[HSE06 on r2SCAN geometries] amorphous mixed oxide of indium, gallium and zinc in the atomic proportions 2:3:1, Ga atom (bonded to 4 O; to 5 O without the defect; 3.53 Å from the defect) at interstitial H (charge -1; as a hydroxyl; nearest metals In at 2.6 Å, Ga at 2.8 Å, In at 2.9 Å, Ga at 3.0 Å and In at 3.1 Å) (remark: such values missed their lab check; a learned potential made the glass; metals trap two of the electrons, and in HSE06 such forms are almost never as stable as charge +1; includes a lasting rearrangement of the glass; the sign means little, as η is near 1): ⁷¹Ga quadrupolar coupling constant C_Q = -17.0 MHz
[r2SCAN] amorphous gallium-zinc oxide (1:1 Ga:Zn), Ga atom (bonded to 4 O at 1.82 to 1.89 Å) (the higher in coupling of 2 such), undefected host, quenched structure no. 7 (remark: such values missed their lab check; a learned potential made the glass): ⁷¹Ga quadrupolar coupling constant C_Q = -12.8 MHz, EFG tensor asymmetry = 0.22
[r2SCAN] amorphous In-Ga-Zn oxide (In:Ga:Zn = 3:2:1), Ga atom (bonded to 4 O at 1.79 to 1.90 Å), defect-free, quenched sample 7 (remark: such values missed their lab check; a learned potential made the glass): ⁷¹Ga quadrupolar coupling constant C_Q = -25.9 MHz, EFG tensor asymmetry = 0.70
[LAK on r2SCAN geometries] amorphous indium-gallium oxide (1:5 In:Ga), Ga atom (bonded to 4 O; 3.68 Å from the defect) at interstitial H (charge -1; as H on metal; nearest metals Ga at 1.6 Å, Ga at 2.9 Å, In at 3.4 Å, In at 3.4 Å and Ga at 3.5 Å) (remark: such values missed their lab check; a learned potential made the glass; usually not the lowest form at this charge): ⁷¹Ga quadrupolar coupling constant C_Q = 12.5 MHz
[LAK on r2SCAN geometries] amorphous Ga-Zn oxide (Ga:Zn = 2:1), Ga atom (bonded to 4 O; 3.77 Å from the defect) at an O vacancy (charge +2; the missing O was bonded to 2 Ga and 1 Zn; nearest metals Zn at 1.9 Å, Ga at 2.5 Å, Ga at 2.8 Å, Ga at 2.8 Å and Ga at 3.2 Å) (remark: such values missed their lab check; a learned potential made the glass): ⁷¹Ga quadrupolar coupling constant C_Q = 11.2 MHz
[LAK on r2SCAN geometries] amorphous indium-gallium oxide (1:2 In:Ga), Ga atom (neighbours O at 1.79, 1.87, 1.99 and 2.24 Å; H at 1.63 Å; nearest metal Ga at 2.80 Å; 1.63 Å from the defect) at an O vacancy holding one H (charge +1; as H on metal; the missing O was bonded to 3 Ga; nearest metals Ga at 1.7 Å, Ga at 1.9 Å, Ga at 2.2 Å, In at 3.2 Å and Ga at 3.7 Å) (remark: such values missed their lab check; a learned potential made the glass; includes a lasting rearrangement of the glass; the sign means little, as η is near 1): ⁷¹Ga quadrupolar coupling constant C_Q = 20.8 MHz, EFG tensor asymmetry = 0.89
[r2SCAN] amorphous mixed oxide of indium, gallium and zinc in the atomic proportions 2:1:2, Ga atom (bonded to 4 O; 3.65 Å from the defect) at interstitial H (charge +1; as a hydroxyl; nearest metals In at 2.6 Å, Zn at 2.7 Å, In at 2.7 Å, Ga at 2.7 Å and In at 3.0 Å) (remark: such values missed their lab check; a learned potential made the glass): ⁷¹Ga quadrupolar coupling constant C_Q = 18.1 MHz, EFG tensor asymmetry = 0.34
[HSE06 on r2SCAN geometries] amorphous Ga2O3, Ga atom (bonded to 4 O at 1.84 to 1.89 Å), defect-free, quenched sample 5 (remark: such values missed their lab check; a learned potential made the glass): ⁷¹Ga quadrupolar coupling constant C_Q = -14.1 MHz
[HSE06 on r2SCAN geometries] amorphous indium-gallium oxide (2:1 In:Ga), Ga atom (bonded to 4 O; 3.95 Å from the defect) at an O vacancy holding one H (charge +1; as H on metal; the missing O was bonded to 4 In; nearest metals In at 2.1 Å, In at 2.1 Å, In at 2.4 Å, In at 2.5 Å and Ga at 3.4 Å) (remark: such values missed their lab check; a learned potential made the glass): ⁷¹Ga quadrupolar coupling constant C_Q = -25.0 MHz
[HSE06 on r2SCAN geometries] amorphous In-Ga-Zn oxide (In:Ga:Zn = 1:4:1), Ga atom (bonded to 5 O; to 4 O without the defect; 3.02 Å from the defect) at interstitial H (charge -1; as a hydroxyl; nearest metals Ga at 2.4 Å, In at 2.4 Å, Ga at 2.5 Å, Zn at 2.6 Å and Ga at 2.7 Å) (remark: such values missed their lab check; a learned potential made the glass; metals trap two of the electrons, and in HSE06 such forms are almost never as stable as charge +1): ⁷¹Ga quadrupolar coupling constant C_Q = 14.7 MHz
[r2SCAN] amorphous Ga-Zn oxide (Ga:Zn = 5:1), Ga atom (bonded to 5 O at 1.88 to 2.04 Å), defect-free, quenched sample 5 (remark: such values missed their lab check; a learned potential made the glass): ⁷¹Ga quadrupolar coupling constant C_Q = 14.0 MHz, EFG tensor asymmetry = 0.58
[LAK on r2SCAN geometries] amorphous In-Ga oxide (In:Ga = 1:1), Ga atom (bonded to 4 O; 2.96 Å from the defect) at interstitial H (charge -1; as H on metal; nearest metals In at 1.8 Å, Ga at 2.9 Å, Ga at 3.0 Å, Ga at 3.2 Å and Ga at 3.3 Å) (remark: such values missed their lab check; a learned potential made the glass; usually not the lowest form at this charge): ⁷¹Ga quadrupolar coupling constant C_Q = 17.2 MHz
[r2SCAN] amorphous InGaZnO4 (cooled at 3 K/ps), Ga atom (bonded to 5 O; to 4 O without the defect; 3.79 Å from the defect) at an O vacancy holding two H (charge +2; as one H on metal and a hydroxyl; the missing O was bonded to 2 In and 2 Zn; nearest metals In at 2.1 Å, In at 2.1 Å, Zn at 2.2 Å, Zn at 2.5 Å and Ga at 3.4 Å) (remark: such values missed their lab check; a learned potential made the glass): ⁷¹Ga quadrupolar coupling constant C_Q = 26.0 MHz, EFG tensor asymmetry = 0.88
[r2SCAN] amorphous mixed oxide of indium, gallium and zinc in the atomic proportions 1:2:1, Ga atom (with a share of the trapped electrons; neighbours O at 1.88, 1.97 and 2.03 Å; nearest metal Zn at 2.71 Å; 1.57 Å from the defect) at an O vacancy (charge 0; the missing O was bonded to 1 In, 1 Ga and 1 Zn; nearest metals Ga at 1.6 Å, Zn at 1.8 Å, In at 2.5 Å, Zn at 3.2 Å and Ga at 3.3 Å) (remark: such values missed their lab check; a learned potential made the glass): ⁷¹Ga quadrupolar coupling constant C_Q = -26.1 MHz, EFG tensor asymmetry = 0.58
[LAK on r2SCAN geometries] amorphous Ga-Zn oxide (Ga:Zn = 1:2), Ga atom (bonded to 4 O; 2.86 Å from the defect) at an O vacancy holding one H (charge -1; as H on metal; the missing O was bonded to 1 Ga and 2 Zn; nearest metals Zn at 1.5 Å, Ga at 1.6 Å, Zn at 1.9 Å, Ga at 3.2 Å and Zn at 3.2 Å) (remark: such values missed their lab check; a learned potential made the glass; metals trap two of the electrons, and in HSE06 such forms are almost never as stable as charge +1): ⁷¹Ga quadrupolar coupling constant C_Q = 8.1 MHz
[HSE06 on r2SCAN geometries] amorphous mixed oxide of indium, gallium and zinc in the atomic proportions 1:3:2, Ga atom (bonded to 4 O at 1.83 to 1.89 Å) (the higher in coupling of 2 such), undefected host, quenched structure no. 8 (remark: such values missed their lab check; a learned potential made the glass): ⁷¹Ga quadrupolar coupling constant C_Q = 13.7 MHz